DFT results

Crystal	Symmetry	Case	Functional	Remark	Result
GaB₄As₃PSb	No. 1	at 12 GPa	DFT-PBEsol	-	hole effective mass m_h* harmonically averaged over directions 0.234 m_0
Sc₅SiTe₄	No. 87	-	DFT-HSE06	-	average volume per atom 24.4 A^3/atom
Ca6Ga2O	Fm-3m	-	HISS	-	calculated bandgap 0.00 eV
TiV₂HfN₂	No. 6	-	DFT-r2SCAN	doubtful: the cell's symmetry or starting geometry may have kept it from a lower structure	average volume per atom 12.1 A^3/atom